Calculated properties

gaseous MgCl(NCO), name: chloro(isocyanato)magnesium
functional: binary-encounter-Bethe (BEB) theory on G0W0 levels//ωB97X-D3(BJ)
remark: this method missed its lab check
maximum total electron ionization cross section σ_max: 10.5 Å²

monoclinic ZrO2 (P21/c), Ge on Zr's site next to Y on Zr's site, charge 0, spin 1/2, about C1 symmetry, nucleus: Zr with 7 O at 2.02 to 2.36 Å, 2.12 Å from the atom with the most spin
functional: DD-PBE0 on HSE06 geometries
remark: a lower, rearranged state exists
quadrupole interaction constant eQV_zz/h for zirconium-91: -40.6 MHz
atomic spin population (Voronoi partitioning): -0.018 electrons

the reaction RuH2(PF3)4* → RuH2(PF3)3* + PF3* on Al-terminated RuAl(100) precovered with 1.9 CH3CH(CH2)CH3 per nm², 1.61 nm² cell
functional: optB88-vdW//rev-vdW-DF2
remark: the same calculation in rev-vdW-DF2 missed its lab check on clean surfaces' barriers; any barrier to entering the layer is left out; further bonds break past the saddle
transition-state level on the energy profile, with the gas-phase reactant as zero: -0.70 eV

AlN, vacancy-carbon pair (V_Al–C_N), spin-polarized, total moment 0 μB at charge state 0 and 1 μB at charge state -1, not the lowest-energy structure but a metastable one at charge state -1
functional: r2SCAN + one-dimensional multiphonon theory with HSE06 coupling
remark: it has rearranged away from the named sites; one charge is never the lowest (negative U); the same atoms are lower as another defect; depends on where the coupling is taken; such values missed their lab check badly, and real capture can be far faster
direct nonradiative multiphonon electron capture cross section at T = 300 K, initial charge state 0: 5e-16 cm²

IrAl(110) slab with one Rh atom substituted at the Ir site 0.3 Å below its Al/Ir-terminated surface
functional: BEEF-vdW on rescaled rev-vdW-DF2 geometries
remark: the same calculation in rev-vdW-DF2 missed its lab check on pure metals
formation energy of substitutional Rh on the Ir site (referenced to the elemental solids): -0.28 eV
segregation energy E_seg with respect to the same type of site at a depth of 4.4 Å (negative if this site is favoured): -0.03 eV

GaP (space group F-43m) doped with 3.9×10²⁰ cm⁻³ S occupying 1.56% of the P sublattice, periodic dopants in the neutral charge state, lattice vectors of the r2SCAN-relaxed undoped host, spin-orbit effects omitted
functional: LAK on r2SCAN geometries
remark: the same calculation in HSE06 missed its lab check; the sampled k-points may miss some valleys
optical mass m_opt with the donors replaced by host atoms and jellium at the same free-electron count: 0.401 m0
Drude plasma frequency of the pristine host with the same electron concentration and a uniform compensating background: 1.15 eV

one Cd atom on suspended single-layer 1H-MoSe2 with a vacancy cluster of one Mo plus three nearest-neighbour Se atoms, cut from the top face
functional: r2SCAN+rVV10
remark: this method missed its lab check
E_sheet + E_free atom − E_sheet+atom at the most stable site: 1.31 eV
saddle-point energy for passing through, measured from the free-atom limit: -1.03 eV
energy change on moving one Cd atom from the bulk to its most stable site: 0.02 eV
energy at the through-sheet saddle point with respect to bulk cadmium: 0.30 eV
energy of the lowest-energy site referenced to the adatom on the pristine sheet: -1.06 eV
ΔETS for passing through the sheet (ref. adatom on pristine sheet): -0.78 eV

gaseous Si(GeH3)(OMe)3, name: (germyl)trimethoxysilane
functional: binary-encounter-Bethe (BEB) theory on G0W0 levels//ωB97X-D3(BJ)
remark: not checked against measurements
Maxwellian electron-impact ionization rate coefficient at Te = 2 eV: 3.9e-16 m³/s
Maxwellian electron-impact ionization rate coefficient at Te = 3 eV: 3.6e-15 m³/s
Maxwellian electron-impact ionization rate coefficient at Te = 5 eV: 2.6e-14 m³/s
Maxwellian electron-impact ionization rate coefficient at Te = 10 eV: 1.4e-13 m³/s

TiSi2 (Cmcm), C49 phase (a < c < b setting), shear on the (010) plane in the [001] direction, remaining stress components relaxed to zero
functional: r2SCAN meta-GGA
minimum eigenvalue of the acoustic tensor at 17.5% shear strain: 12.2 GPa

surface reaction CH3CH2I_ads → C2H5_ads + I_ads on Mo(110) with 2.7 × 10¹⁴ cm⁻² of preadsorbed CH2CHCH2, cell cross-section 1.12 nm^2
functional: optB88-vdW//rev-vdW-DF2
remark: not checked against measurements
surface reaction energy ΔE, each adsorbate in its own cell: -1.97 eV

the gas-phase dissociative electron attachment e⁻ + LaCl2(NHtBu) → LaCl2⁻ + NHtBu
functional: CCSD(T)//ωB97X-D3(BJ)
remark: not checked against measurements
Eth (thermochemical, 0 K): 2.63 eV

isolated Au adatom on Cu(100) under 1.5% biaxial tensile strain
functional: r2SCAN+rVV10
closest Cu separation at the energetically most favourable adsorption site: 2.53 Å
adsorption height at the most stable site, measured from the clean surface's topmost atom: 1.75 Å
Bader charge at the lowest-energy site: -0.40 e
adatom spin moment magnitude (Hirshfeld) at the preferred adsorption site: 0.00 μ_B

InN (P63mc) with Si on 2.78% of the In sites (8.9×10²⁰ cm⁻³), periodic array of neutral dopants, at the undoped r2SCAN lattice, no spin-orbit coupling
functional: r2SCAN meta-GGA
remark: not checked against measurements
change in VBM energy due to doping, with the host atom cores as reference: -0.031 eV
remaining spectral weight at the top of the valence band: 89 %
atom-projected weight of Si at the valence band edge EV: 0.2 %

H3O⁺-mediated Si–Ge bond hydrolysis in Si(OH)3–GeH3 (SiGe cluster model) in aqueous solution, associative pathway, 3 additional explicit waters, etchant concentration 1 mol/L
functional: ωB97M-V/SMD//B3LYP-D4
remark: this method missed its lab check; probably too high, as the hydronium must stay beside the bond; ωB97M-V's barriers for Ge and SiGe are far above those from measured etch rates
gas-phase electronic contribution to the activation free energy at 25 °C: 198.9 kJ/mol
implicit-solvent correction to the activation free energy at 25 °C: -142.5 kJ/mol
ΔZPE term of the free-energy barrier ΔG‡ at 25 °C: 10.1 kJ/mol
thermal enthalpy component of the free energy barrier at 25 °C: -6.4 kJ/mol
ΔG‡ − ΔH‡ at 25 °C (entropic term, −TΔS‡): 64.4 kJ/mol

F on O's site in amorphous In-Ga oxide (In:Ga = 1:5), at an O site originally bonded to Ga at 1.85 Å, Ga at 1.90 Å, Ga at 1.91 Å
functional: HSE06 hybrid DFT
remark: a learned potential made the glass; not checked against measurements; one site in one model
Fermi level, counted upwards from the conduction band minimum, at which the ion takes two electrons and parts into a neutral O vacancy and a distant ion (charge +1): 0.26 eV

otherwise clean Si0.5Ge0.5(001)-(2×1) coherently strained to Si (−2.0% strain), reaction SiCl2* → SiCl* + Cl* (decomposition of an adsorbed fragment; the group's Cl moves to a surface Si atom that is two bonds from its site) bridging the two atoms of one dimer (Si and Si), periodic surface cell, 2.36 nm²
functional: rev-vdW-DF2//r2SCAN+rVV10
remark: not checked against measurements; one random arrangement of the alloy
E_rxn to the product, at the best site located: -0.13 eV